Calculated properties

DFT (r2SCAN) run on monoclinic FeTiP [#11] finished: formation enthalpy = -1.0 eV per atom
DFT (r2SCAN) run on orthorhombic HfCa2S4 [#65] finished: E(VB) − E(VB−1) = 0.03 eV
r2SCAN+U+rVV10 run on rhombohedral MnMg3I8 [#166] finished: energy above the convex hull = 1 meV atom⁻¹, calculated density = 4.61 g/cc, E_form (SOC) = -1.110 eV per atom
DFT (r2SCAN) run on trigonal Zn2Cu2MgSr [#164] finished: shear elastic modulus = 29.7 GPa, modulus of elasticity in tension = 76.1 GPa, Poisson's ratio ν = 0.28, calculated density = 5.29 g/cc, hydrostatic bulk modulus = 56.7 GPa, universal elastic anisotropy (A_U) = 0.71